First-principles data

Q: What does LAK with a full core hole on r2SCAN geometries give for an O atom (neighbours Ga at 1.94 Å (which has 5 O), In at 2.16 Å (5 O), In at 2.16 Å (6 O), Ga at 2.31 Å (5 O)) in amorphous InGaZnO4 generated with a cooling rate of 3 K/ps (defect-free, quenched sample 1, 1 eV broadening, energy scale calibrated to ZnO's measured peak) (remark: not checked against measurements; a learned potential made the glass)?
A: The peak cross-section of the O K-edge absorption (1st of 3 peaks) is 0.80 Mb, the peak cross-section of the O K-edge absorption (2nd of 3 peaks) is 0.93 Mb and the peak cross-section of the O K-edge absorption (3rd of 3 peaks) is 0.37 Mb.